Compound & Symmetry & Theory & Fermi-level density of states [per eV per atom] \\
\hline
BIr$_{2}$PdSc & P4/mmm, tetragonal & DFT-r2SCAN & 0.13 \\